DFT results

A neutral B interstitial in LaAu (Cmcm) (under -0.5% of biaxial strain in the (001) plane, 24-atom cell, La-rich) was studied in PET-OMat-S (machine-learned potential), where its defect formation enthalpy ΔH$_{f}$ equals 1.2 eV.

Within r²SCAN, a neutral Al vacancy (site 4 of 8) in Ti3MoAl8 (Imm2) (24-atom cell, from the pure elements) (remark: doubtful: it includes the strain energy of another functional's geometry) is found to have a defect formation enthalpy ΔH$_{f}$ of 2.3 eV.

A two-dimensional structure of ordered As$_{2}$Se$_{0.5}$S$_{2.5}$ was studied in DFT-LDA, where its E$_{vac}$ − E$_{VBM}$ equals 5.6 eV.

Within GGA-PBEsol, a two-dimensional structure of ordered Sn$_{0.5}$Si$_{0.5}$S$_{0.5}$Te$_{0.25}$Se$_{1.25}$ is found to have an E$_{f}$ of -0.3 eV per atom.